Calculated properties

According to LDA, Zn_i⁰ in 4H-zinc sulfide (P63mc, #186) (32-site supercell, μ_Zn at the Zn-rich limit) (remark: doubtful: it includes the strain energy of another functional's geometry) has an energy of formation of 3.20 eV.
According to r2SCAN, Cd_Mg in a sheet of MgH2O2 (site fraction 1/7) has a calculated max. energy gap near EF of 3.671 eV and a calculated HOMO-LUMO energy gap ΔEHL of 3.671 eV.